methylated amorphous SiO2 (a model of SiOCH), with 2.8 Si-CH3 and 1.4 OH per nm², carrying the product of O-H* + Ru(EtCp)(dmpd) → O-Ru(EtCp)* + Hdmpd, reaction Ru(EtCp)* + H2 → RuH(EtCp)* + H* (with that H on an atom that held the fragment), 1.45 nm² cell, gas at 10 Pa / transition-state theory on rev-vdW-DF2//r²SCAN+rVV10 (remark: not checked against measurements; one patch of a glass that a learned potential made; the precursor's own reaction is doubtful; the slab may have a lower form) / Arrhenius Ea of the reaction from the adsorbed state at 250 °C: 0.90 eV / log10 of the rate constant from the adsorbed state in s⁻¹ at 250 °C: 4.4 / log₁₀ of the forward reaction rate per surface site (s⁻¹) at 250 °C, back reaction ignored: -2.9